Calculated properties

LaY4Cu5 (P4/mmm) by r2SCAN => atomic volume 21.4 Å3/atom
orthorhombic Mg$_{14}$NiAlO$_{16}$ (Pmmm) by r2SCAN+U => bulk modulus K 168 GPa